Crystal & Space group & Case & Theory & Remark & Principal ²⁵Mg hyperfine value (smallest in size) [MHz] & Principal ²⁵Mg hyperfine value (middle in size) [MHz] & Principal ²⁵Mg hyperfine value (largest in size) [MHz] \\
\hline
magnesia (MgO) & Fm-3m, No. 225 & Ti(Mg)–N(O) pair, charge +2, spin 1/2, about C2v symmetry, nucleus: Mg with 5 O at 2.06 to 2.10 Å and 1 N at 2.25 Å, 2.25 Å from the atom with the most spin & HSE06 & the isotropic part lacks core polarization & 1.46 & 1.98 & 2.02 \\